DFT results

With HSEsol, we obtain for Sn₁₃BiPTe₁₃ (R3, #146) a net magnetic moment μ of 0.00 μB/atom.
Calculations on Al₄Ga₃SbAs₆ (Imm2, #44) with HSE06 yield a net magnetic moment μ of 0.00 μB/atom.
Calculations on SnTi₁₆Sr₁₅O₄₈ (Cm, #8) with HSE06 yield a net magnetic moment μ of 0.00 μB/atom.
With PBEsol, we obtain for Sn₁₀Sr₇As₁₂ (P2/m, #10) a net magnetic moment μ of 0.00 μB/atom.